DFT results

When wurtzite-type ZnO containing Ce at 2.08% of cation sites and charge-balancing cation vacancies at 2.08% of cation sites (fully relaxed Zn46CeO48 supercell, one special quasi-random structure) is calculated with LDA (remark: not checked against measurements), the a is 3.182 Å and the cell parameter c is 5.175 Å. We ran HSE06 on the magnesium–magnesium complex (Mg_Ga–Mg_Ga) in zincblende GaP [F-43m] (charge -1, spin 1/2, about C2v symmetry, nucleus: P with 3 Ga at 2.33 to 2.35 Å and 1 Mg at 2.48 Å, 3.89 Å from the atom with the most spin, mean of 2 alike) (remark: probably depends on the cell's size; the isotropic part lacks core polarization) and found that its eigenvalue of A(³¹P) closest to zero is 7.73 MHz, its middle principal phosphorus-31 HFC value by magnitude is 9.09 MHz and its ³¹P HFC A_zz (principal value of largest magnitude) is 120 MHz. When the transition state of the gas-phase ligand exchange Sn(N(CH3)2)4 + SiH2Cl2 → Sn(N(CH3)2)3Cl + SiH2ClN(CH3)2 (on the singlet potential energy surface) is calculated with ωB97X-D3(BJ), the length of the developing silicon–nitrogen bond is 1.91 Å and the Mayer bond order of the forming Si-N bond is 0.72. When Ir on Cd's site in wurtzite CdS [P63mc] is calculated with r²SCAN+rVV10 with HSE06 band edges, the ZPL (e⁻ capture at q = +1) is 1.15 eV, the relaxation energy for electron capture in charge state +1 is 0.39 eV, the avg. phonon energy (e⁻ capture at q = +1) is 31 meV, the lower-bound Huang-Rhys factor for capture of an electron by the defect with charge +1 is 12.7, the classical NMP barrier (e⁻ capture, initial charge state +1) is 0.38 eV and the free-to-bound emission linewidth at 300 K (electron capture in charge state +1) is 0.35 eV. When BH3* dissociation into BH2* + H* on the Mo(110) surface at an acac coverage of 2.3 nm⁻² (1.75 nm² cell, acac: acetylacetonate) is calculated with r²SCAN+rVV10//rev-vdW-DF2 (remark: the same calculation in rev-vdW-DF2 missed its lab check on clean surfaces' barriers; the layer has a lower arrangement that the search missed; the barrier may be too high, as the path starts above the reactants' lowest state; any barrier to entering the layer is left out), the energy of the activated complex relative to the reactant in the gas phase is -2.86 eV. We ran HSE06 ΔSCF on r²SCAN+rVV10 geometries on a surface Ga atom (bonded to 3 As, and to N of the adsorbate; 0.5 Å below the adsorbate-free surface's top heavy atom) beside intact adsorbed pyridine on clean In0.5Ga0.5As(110) (coverage = 0.69/nm2) (remark: its lab check passed, but had no case like this; the alloy is an ordered stand-in; its calibration, in a metal, may not carry over) and found that its binding energy E_b of the gallium 2p3/2 level with respect to the vacuum level of the surface without adsorbates (calibrated to one measured line) is 1121.87 eV. We ran RPBE on rescaled r²SCAN geometries on interstitial O paired with Co substituting for Al in Al [Fm-3m] (108-site supercell, pair separation 3.37 Å, 2 common host neighbors, O coordinated by 4 Al) (remark: not checked against measurements; too high if the lone guest has a lower state with a moment; may not be converged with the k-mesh) and found that its binding energy of the complex (positive if association is favoured) is 0.010 eV. We ran BEEF-vdW on rescaled rev-vdW-DF2 geometries on H out-diffusion at the Si/Ti-terminated TiSi(210) surface (axes b < c < a, the most weakly bound atom of an adsorbed layer of 10.3 H atoms/nm² (10 per cell), with the others left on the surface, from its most stable site up to 2.15 Å deep to that on the surface) (remark: not checked against measurements; the saddle leads to a state with another adatom moved) and found that its zero-point-exclusive overall barrier height is 0.58 eV.